Calculated properties

According to transition-state theory on ωB97M-V//r²SCAN+rVV10, the reaction O-H* + Hf(NEtMe)4 → O-Hf(NEtMe)3* + HNEtMe (Hf(NEtMe)4 = tetrakis(ethylmethylamido)hafnium) at a full inhibitor layer of acetic acid (bound by AcOH + OH* → C2H3O2* + H2O; 3.4 per nm²), less one molecule per cell, on amorphous SiO$_2$ with 4.1×10¹⁴ OH/cm² (at a gas pressure of 10 Pa, in a 1.45 nm² simulation cell) (remark: not checked against measurements; from a constrained structure, not a true saddle; one patch of a glass that a learned potential made; the slab has a lower form; with estimated vibrations) has a Arrhenius activation energy of the reaction from the adsorbed state (250 °C) of 0.14 eV, a log10 of the rate constant of the reaction from the adsorbed state in s⁻¹ (250 °C) of 11.7, a log10 of the reverse rate constant in s⁻¹ (250 °C) of -3.7 and a log10 of the reaction probability per collision (250 °C) of -4.4.
According to transition-state theory on r²SCAN+rVV10, the reaction Mo(CO)5* + H2 → Mo(CO)5(H2) (which leaves the surface) on amorphous Si3N4 with 4.3 NH2 and 4.3 NH per nm², carrying the product of Mo(CO)6 → Mo(CO)5* + CO (at a gas pressure of 10 Pa, in a 1.16 nm² simulation cell) (remark: not checked against measurements; its edge-sharing tetrahedra may be unusually reactive; one patch of a glass that a learned potential made; the slab has a lower form) has a Arrhenius activation energy of the reaction from the adsorbed state (250 °C) of 0.98 eV, a log10 of the prefactor of the reaction from the adsorbed state in s⁻¹ (250 °C) of 11.7, a log10 of the rate constant of the reaction from the adsorbed state in s⁻¹ (250 °C) of 2.2, a log10 of the reverse rate constant in s⁻¹ (250 °C) of 9.4, a Arrhenius activation energy of desorption of the gaseous product (250 °C) of 0.55 eV and a log10 of the prefactor of desorption of the gaseous product in s⁻¹ (250 °C) of 18.3.